Computed values

Q: What does r²SCAN+rVV10 give for Rb2Zn2AsP in P-6m2?
A: The electron mass (in the ab plane) is 0.12 m_e and the electron mass (along c) is 0.27 m_e.

Q: What does r²SCAN+U give for CoRuF5 in C2/c?
A: The net magnetic moment is 0.00 μB per atom.

Q: What does r2SCAN give for Au1 Cu3 Ti4 in P4mm?
A: The interband ε2 (0.5 eV) is 11, the interband ε2 (0.75 eV) is 17, the interband ε2 (1 eV) is 32, the interband ε2 (1.25 eV) is 30, the interband ε2 (1.5 eV) is 27 and the interband ε2 (2 eV) is 34.

Task: estimate the r2SCAN result for Ca6 Ge2 Pd1 in P$\bar{6}$2m.
Answer: magnetisation 0.010 T and spin polarisation at Fermi level 0.0 %